DFT results

r2SCAN+rVV10 gives the cubic NaRhF6 (0 0 1) surface (space group Fm-3m) (d_slab = 8.3 Å) a maximum site-projected spin moment of 1.100 μB.